aqueous reaction of water with the SiGeSn model cluster SiF₃-SnH₃ that breaks the Si–Sn bond, microsolvated by 3 additional waters, in pure water, associative channel by r²SCAN-D4/SMD//B3LYP-D4 (remark: this method missed its lab check) -> ΔG‡ of TS4 (H transfer) measured from the separated reactants at 25 °C 12.7 kJ/mol, ΔG(separated reactants → product complex) at 25 °C -76.4 kJ/mol
reaction of Si(NH₂)(OH)₂-NH₂ (SiN cluster model) with liquid water to break the Si-N bond, microsolvated by 3 additional waters, in pure water, associative channel by ωB97M-V/SMD//B3LYP-D4 (remark: this method missed its lab check) -> Gibbs free energy of the fourth transition state (Si-N bond cleavage) relative to the separated reactants at 25 °C -0.3 kJ/mol, ΔG(separated reactants → product complex) at 25 °C -37.9 kJ/mol
the aqueous cleavage of the Si-N bond of Si(SiH3)(NH2)2-NHSiH3 (a cluster model of silicon-rich nitride) by water, 3 further explicit waters, in pure water, associative path by ωB97M-V/C-PCM//B3LYP-D4 (remark: this method missed its lab check) -> Gibbs free energy of the fourth transition state (Si-N bond cleavage) relative to the separated reactants at 25 °C 32.2 kJ/mol, ΔG(separated reactants → product complex) at 25 °C -25.5 kJ/mol
rupture of the Si–N linkage of SiF₃–N(SiH₃)₂ (a molecular model of silicon nitride) on reaction with the F⁻ ion in water, associative attack at 1 molar etchant, with 3 more water molecules included explicitly by r²SCAN-D4/SMD//B3LYP-D4 (remark: this method missed its lab check) -> Gibbs free energy of the fourth transition state (Si-N bond cleavage) relative to the separated reactants at 25 °C -33.6 kJ/mol, ΔG(separated reactants → product complex) at 25 °C -58.7 kJ/mol
Ta–O bond cleavage in TaO(OH)₂-OTaO(OH)₂ (a cluster model of Ta₂O₅) by HF₂⁻ in aqueous solution, 3 additional explicit waters, etchant concentration 1 mol/L, via initial coordination of the entering group to the metal by ωB97M-V/SMD//B3LYP-D4 (remark: this method missed its lab check; no saddle was found, so a constrained structure stands in for it; includes the metal's uptake of water; the metal may hold too few waters; forms with a further bridge, which can be much lower, were left out) -> Gibbs free energy of the fourth transition state (Ta-O bond cleavage) relative to the separated reactants at 25 °C -75.3 kJ/mol
rupture of the Si–N linkage of Si(OH)₃–NHSiH₃ (a molecular model of silicon nitride) on reaction with the F⁻ ion in water, associative attack at 1 molar etchant, with 3 more water molecules included explicitly by r²SCAN-D4/SMD//B3LYP-D4 (remark: this method missed its lab check) -> Gibbs free energy of the fourth transition state (Si-N bond cleavage) relative to the separated reactants at 25 °C 40.3 kJ/mol, ΔG(separated reactants → product complex) at 25 °C -15.4 kJ/mol
the aqueous cleavage of the Si-O bond of Si(OH)F2-OSiH3 (a cluster model of SiO2) by HF2⁻, 4 further explicit waters, etchant at 1 mol/L, associative path by ωB97M-V/C-PCM//B3LYP-D4 (remark: this method missed its lab check) -> Gibbs free energy of the fourth transition state (Si-O bond cleavage) relative to the separated reactants at 25 °C 1.4 kJ/mol, ΔG(separated reactants → product complex) at 25 °C -19.0 kJ/mol
the aqueous cleavage of the Si-N bond of Si(NH2)F2-N(SiH3)2 (a cluster model of silicon nitride) by OH⁻, 3 further explicit waters, etchant at 1 mol/L, associative path by PBE0-D3(BJ)/SMD//B3LYP-D4 (remark: this method missed its lab check; in ωB97M-V/SMD it lies below a neighboring minimum, so is no barrier from that side) -> ΔG‡ of TS4 (H transfer) measured from the separated reactants at 25 °C 1.3 kJ/mol
NH₃-promoted Si–N hydrolysis of the silicon nitride model cluster Si(NHSiH₃)₂(OH)-NHSiH₃ in water, associative attack at 1 molar etchant, with 3 more water molecules included explicitly by r²SCAN-D4/SMD//B3LYP-D4 (remark: this method missed its lab check; in ωB97M-V/SMD it lies below a neighboring minimum, so is no barrier from that side) -> Gibbs free energy of the fourth transition state (Si-N bond cleavage) relative to the separated reactants at 25 °C 30.7 kJ/mol
the aqueous cleavage of the Si-O bond of SiF3-OSi(OH)3 (a cluster model of SiO2) by F⁻, 3 further explicit waters, etchant at 1 mol/L, associative path by LC-ωPBE-D3(BJ)/SMD//B3LYP-D4 (remark: this method missed its lab check) -> Gibbs free energy of the fourth transition state (Si-O bond cleavage) relative to the separated reactants at 25 °C -1.5 kJ/mol, ΔG(separated reactants → product complex) at 25 °C -21.1 kJ/mol
the aqueous cleavage of the Si-N bond of Si(NH2)(OH)2-NHSiH3 (a cluster model of silicon nitride) by OH⁻, 3 further explicit waters, etchant at 1 mol/L, associative path by r²SCAN-D4/SMD//B3LYP-D4 (remark: this method missed its lab check; in ωB97M-V/SMD it lies below a neighboring minimum, so is no barrier from that side) -> ΔG‡ of TS4 (H transfer) measured from the separated reactants at 25 °C 24.1 kJ/mol, Gibbs energy of the fifth transition state relative to the separated reactants (Si-N breaks and H transfer, 25 °C) 29.5 kJ/mol
attack by H₂O₂, with retention of its O–O bond, that ruptures the Nb–O bond of a NbO(OH)₂-ONbO(OH)₂ cluster representing Nb₂O₅ in aqueous medium, 3 additional explicit waters, etchant concentration 1 mol/L, via initial coordination of the entering group to the metal by PBE0-D3(BJ)/SMD//B3LYP-D4 (remark: this method missed its lab check; no saddle was found, so a constrained structure stands in for it; includes the metal's uptake of water; the metal may hold too few waters; forms with a further bridge, which can be much lower, were left out) -> Gibbs free energy of the fourth transition state (Nb-O bond cleavage) relative to the separated reactants at 25 °C 1.4 kJ/mol
hydrolytic scission of the Si–O linkage of Si(NH₂)₂(OH)-OSiH₃, a molecular model of silicon oxynitride, facilitated by H₃PO₄ in aqueous medium, associative attack at 1 molar etchant, with 3 more water molecules included explicitly by r²SCAN-D4/SMD//B3LYP-D4 (remark: this method missed its lab check; in ωB97M-V/SMD it lies below a neighboring minimum, so is no barrier from that side) -> ΔG‡ of TS4 (H transfer) measured from the separated reactants at 25 °C -64.1 kJ/mol, Gibbs energy of the seventh transition state relative to the separated reactants (H transfer, 25 °C) -42.0 kJ/mol, Gibbs energy of the eighth transition state relative to the separated reactants (H transfer, 25 °C) -35.1 kJ/mol
aqueous reaction of HF with Si(NH₂)₃–NHSi(NH₂)₃ (a molecular model of silicon nitride) to cleave the Si–N linkage, associative attack at 1 molar etchant, with 3 more water molecules included explicitly by ωB97M-V/C-PCM//B3LYP-D4 (remark: this method missed its lab check) -> Gibbs free energy of the fourth transition state (Si-N bond cleavage) relative to the separated reactants at 25 °C -8.7 kJ/mol, ΔG(separated reactants → product complex) at 25 °C -75.1 kJ/mol
Si–Ge bond cleavage in SiH(GeH₃)₂-GeH₃ (a cluster model of SiGe) by HF₂⁻ in aqueous solution, associative attack at 1 molar etchant, with 3 more water molecules included explicitly by ωB97M-V/C-PCM//B3LYP-D4 (remark: this method missed its lab check) -> relative Gibbs energy of TS4 (2 H transfers, 25 °C, separated reactants taken as zero) 97.2 kJ/mol, ΔG(separated reactants → product complex) at 25 °C -35.7 kJ/mol
aqueous cleavage of the Si-N bond of Si(NH2)2(OH)-NHSiH3 (a cluster model of silicon nitride) by acetic acid, associative attack at 1 molar etchant, with 3 more water molecules included explicitly by PBE0-D3(BJ)/SMD//B3LYP-D4 (remark: this method missed its lab check) -> ΔG(TS4) vs. separated reactants (Si-O formation, 25 °C) 6.2 kJ/mol, ΔG of adduct intermediate IM4 with respect to the separate reactants at 25 °C -20.5 kJ/mol, Gibbs free energy of TS5 (H transfer) relative to the separated reactants at 25 °C 10.2 kJ/mol, free energy of intermediate 5 (adduct) at 25 °C with respect to the separated reactants 9.7 kJ/mol, Gibbs energy of the sixth transition state relative to the separated reactants (H transfer, 25 °C) 13.5 kJ/mol, free energy of the sixth intermediate, an adduct, with respect to the isolated reactants at 25 °C 10.4 kJ/mol
hydrolysis by H2O(l) of the Si–N linkage in hydrogen-rich nitride or polysilazane modeled as the SiH(NH₂)₂-NHSiH₃ cluster, microsolvated by 3 additional waters, in pure water, associative channel by r²SCAN-D4/SMD//B3LYP-D4 (remark: this method missed its lab check) -> Gibbs free energy of the fourth transition state (Si-N bond cleavage) relative to the separated reactants at 25 °C 3.3 kJ/mol, ΔG(separated reactants → product complex) at 25 °C -58.1 kJ/mol
the aqueous cleavage of the Si-O bond of SiF3-OSi(OH)2F (a cluster model of SiO2) by water, 3 further explicit waters, in pure water, associative path by r²SCAN-D4/SMD//B3LYP-D4 (remark: this method missed its lab check) -> Gibbs free energy of the fourth transition state (Si-O bond cleavage) relative to the separated reactants at 25 °C 15.4 kJ/mol, ΔG(separated reactants → product complex) at 25 °C 1.8 kJ/mol
Si–Ge bond cleavage in SiH₂(GeH₃)-GeH₃ (a cluster model of SiGe) by HF₂⁻ in aqueous solution, associative attack at 1 molar etchant, with 3 more water molecules included explicitly by r²SCAN-D4/SMD//B3LYP-D4 (remark: this method missed its lab check) -> relative Gibbs energy of TS4 (2 H transfers, 25 °C, separated reactants taken as zero) 71.0 kJ/mol, ΔG(separated reactants → product complex) at 25 °C -38.3 kJ/mol
acidic hydrolysis of the SiC or SiCO cluster model Si(OH)₃-CH₂SiH₃ at its Si–C bond by H₃O⁺ in the aqueous phase, explicit solvation by 3 extra waters, 1 molar etchant, dissociative channel by ωB97M-V/SMD//B3LYP-D4 (remark: this method missed its lab check; no saddle was found, so a constrained structure stands in for it; probably too high, as the hydronium must stay beside the bond) -> ΔG(TS4) vs. separated reactants (Si-O formation, 25 °C) 129.1 kJ/mol
aqueous Si–N bond hydrolysis in the silicon nitride model cluster Si(NH₂)₂(OH)-NHSiH₃ with assistance from H₂PO₄⁻, associative attack at 1 molar etchant, with 3 more water molecules included explicitly by LC-ωPBE-D3(BJ)/SMD//B3LYP-D4 (remark: this method missed its lab check; in ωB97M-V/SMD it lies below a neighboring minimum, so is no barrier from that side) -> ΔG‡ of TS4 (H transfer) measured from the separated reactants at 25 °C -35.1 kJ/mol
H₃PO₄-assisted aqueous reaction of H2O with the ring cluster Si(OH)₂NH(SiH₂NH)₂ (a model of silicon nitride) that breaks the Si–N bond of Si(OH)₂-NH, associative attack at 1 molar etchant, with 3 more water molecules included explicitly by PBE0-D3(BJ)/SMD//B3LYP-D4 (remark: this method missed its lab check) -> Gibbs free energy of the fourth transition state (Si-N bond cleavage) relative to the separated reactants at 25 °C 33.6 kJ/mol, ΔG(separated reactants → product complex) at 25 °C -32.0 kJ/mol
aqueous cleavage of the Zn-O bond of Zn(OH)(H2O)2-OGa(OH)2(H2O) (a cluster model of an oxide of In, Ga, Zn or Sn, such as IGZO or ITO) by oxalic acid, 3 additional explicit waters, etchant concentration 1 mol/L, via initial coordination of the entering group to the metal by ωB97M-V/C-PCM//B3LYP-D4 (remark: this method missed its lab check; includes the metal's uptake of water; the metal may hold too few waters; forms with a further bridge, which can be much lower, were left out) -> Gibbs free energy of the fourth transition state (Zn-O bond cleavage) relative to the separated reactants at 25 °C -42.4 kJ/mol, ΔG(separated reactants → product complex) at 25 °C -65.3 kJ/mol
Si–Ge bond cleavage in SiH₂F-GeH₃ (a cluster model of SiGe) by HF₂⁻ in aqueous solution, associative attack at 1 molar etchant, with 3 more water molecules included explicitly by ωB97M-V/C-PCM//B3LYP-D4 (remark: this method missed its lab check; in ωB97M-V/SMD it lies below a neighboring minimum, so is no barrier from that side) -> relative Gibbs energy of TS4 (2 H transfers, 25 °C, separated reactants taken as zero) 23.5 kJ/mol